Calculated properties

compound  space group  functional  remark  magnetization M [Bohr magnetons per atom]
aluminum titanium oxide (AlTi$_{2}$O$_{5}$)  Cmcm, no. 63  r²SCANh  -  0.0
LiOH  P4/nmm  r²SCAN  -  0.0
NdMoO4  P21/c  HSE  4f moments left out  0.0
titanium vanadium carbide (Ti$_{3}$VC$_{4}$)  Cmmm, no. 65  r²SCAN  -  0.0
PbSrGeO$_{4}$  P2$_{1}$2$_{1}$2$_{1}$, no. 19  HSE  -  0.0
scandium tin telluride (Sc$_{2}$SnTe$_{4}$)  Pnma, no. 62  HSE  -  0.0
EuGe2-type SrGe$_{2}$  -  vdW-DF-cx  -  0.0
antiperovskite TlSc$_{3}$C  -  r²SCAN  -  0.0
rubidium iron titanium oxide (RbFeTi$_{3}$O$_{8}$)  Cm, no. 8  r²SCAN+U  -  0.0
Sr4MnAs4  P42/nmc  r²SCAN  -  0.3
Cd$_{2}$OTe  I-42d, no. 122  LAK  -  0.0
scandium telluride (ScTe$_{2}$)  Immm, no. 71  r²SCAN+rVV10  -  0.0